Simulation summary

CCSD(T)//PBE0-D3(BJ) gives the gas-phase reaction RhCp(cod) + H2 → RhH(cod) + CpH (cod: 1,5-cyclooctadiene) (remark: not checked against measurements; the saddle lies below the separated products; oxidative addition wasn't searched) a Δ‡H (one step, 298 K, from separated reactants) of 165.3 kJ mol⁻¹.
ωB97M-V//ωB97X-D3(BJ) gives the gas-phase conversion of Ga(C2H5)3 to Ga(C2H5)2(CH3O) via protonolysis by CH3OH with release of C2H6 (remark: this method missed its lab check on activation energies) an enthalpy of activation at 298 K (singlet pathway, from separated reactants) of 29.8 kJ mol⁻¹.
r²SCAN-D4//ωB97X-D3(BJ) predicts that the gas-phase oxidative addition CoCl2 + HCl → CoHCl3 (remark: the same calculation in ωB97M-V missed its lab check on activation energies; spin-contaminated) has an enthalpy of the doublet transition state relative to the separated reactants at 298 K of 105.5 kJ mol⁻¹.
ωB97M(2)//PBE0-D3(BJ) gives the gas-phase reaction RuCl3 + SiH4 → RuHCl2 + SiH3Cl (remark: not checked against measurements; the reactants first form a complex; oxidative addition wasn't searched) a Δ‡H (one step, 298 K, from separated reactants) of -17.0 kJ mol⁻¹.
r²SCAN+rVV10//PBE0-D3(BJ) gives the gas-phase reaction cyclo[CH2CH2CH2CHCH] → CpH + H2 (remark: the same calculation in ωB97M-V missed its lab check on main-group barriers) a ΔH‡ at 298 K for one step of 216.3 kJ mol⁻¹.
ωB97M(2)//PBE0-D3(BJ) gives the gas-phase reaction Zr(NMe2)3(NEt2) → Zr(NHEt)(NMe2)3 + C2H4 (remark: not checked against measurements) an enthalpy of activation, ΔH‡, at T = 298 K for one step of 272.1 kJ mol⁻¹.
PW6B95-D3(BJ)//ωB97X-D3(BJ) gives the gas-phase reaction MoOCl4 + Si(OOH)(OSiH3)3 → MoO(OOSi(OSiH3)3)Cl3 + HCl (second reactant: a molecular model of a hydroperoxide; surface modeled: silica) (remark: not checked against measurements) an enthalpy of activation at 298 K (singlet pathway, from separated reactants) of 7.5 kJ mol⁻¹.
ωB97M(2)//ωB97M-V predicts that the gas-phase reaction Ru(acac)3 → Ru(acac)2(CH3) + CH3C(O)CHCO (acac: acetylacetonate) (remark: the same calculation in ωB97M-V missed its lab check on main-group barriers; the saddle lies below the separated products; a bond opens before this saddle, over an unknown barrier) has a ΔH‡ at 298 K for one step of 230.6 kJ mol⁻¹.
ωB97M(2)//PBE0-D3(BJ) gives the gas-phase reaction ZrCl3(OEt) → ZrHCl3 + MeCHO (remark: not checked against measurements; the saddle lies below the separated products) an enthalpy of activation, ΔH‡, at T = 298 K for one step of 216.7 kJ mol⁻¹.
ωB97M-V//PBE0-D3(BJ) predicts that the gas-phase reaction AsEt3 + H2O → AsEt2(OH) + C2H6 (remark: not checked against measurements; the barrier from the reactants' complex may be much higher) has a Δ‡H (one step, 298 K, from separated reactants) of 259.7 kJ mol⁻¹, a ΔG^‡ at 298 K, 1 bar for one step, referenced to isolated reactants of 303 kJ mol⁻¹, a ΔG^‡ at 500 K, 1 bar for one step, referenced to isolated reactants of 332 kJ mol⁻¹ and a ΔG^‡ at 700 K, 1 bar for one step, referenced to isolated reactants of 360 kJ mol⁻¹.
CCSD(T)//ωB97X-D3(BJ) gives the gas-phase protolysis NbI5 + HCl → NbClI4 + HI (remark: the same calculation in ωB97M-V missed its lab check on activation energies; its basis overbinds saddles with such heavy atoms, so the barrier is probably too low) an enthalpy of activation at 298 K (singlet pathway, from separated reactants) of 21.0 kJ mol⁻¹.
r²SCAN-D4//ωB97X-D3(BJ) predicts that the bimolecular gas-phase abstraction step CH3 + Zn(C2H5)2 → CH4 + Zn(CH3CH)(C2H5) (remark: the same calculation in ωB97M-V missed its lab check on activation energies) has an enthalpy of the doublet transition state relative to the separated reactants at 298 K of 25.4 kJ mol⁻¹.
PBE0-D3(BJ) gives the gas-phase reaction Si(nPr)(OMe)3 + NH3 → Si(NH2)(OMe)3 + C3H8 (remark: not checked against measurements; the barrier from the reactants' complex may be much higher) a Δ‡H (one step, 298 K, from separated reactants) of 194.0 kJ mol⁻¹ and a ΔS‡ (298 K, 1 bar), one step, relative to separated reactants of -191 J/(mol K).
ωB97M-V//PBE0-D3(BJ) gives the gas-phase reaction SiH3CH3 → SiHCH3 + H2 (remark: this method missed its lab check on main-group barriers) a ΔH‡ at 298 K for one step of 253.5 kJ mol⁻¹.
r²SCAN-D4//ωB97X-D3(BJ) gives the gas-phase reaction Ru(C2H5)Cp(CO) + Si(OH)2(OSiH3)2 → RuH(OSi(OH)(OSiH3)2)(C2H5)Cp(CO) (second reactant: a molecular model of a geminal silanol; surface modeled: silica) (remark: not checked against measurements) an enthalpy of activation at 298 K (singlet pathway, from separated reactants) of 43.6 kJ mol⁻¹.
PW6B95-D3(BJ)//ωB97X-D3(BJ) predicts that the gas-phase addition MoO2F2 + BCl3 → MoO(BCl2O)ClF2 (remark: not checked against measurements; a lower saddle may exist) has an enthalpy of activation at 298 K (singlet pathway, from separated reactants) of 12.7 kJ mol⁻¹.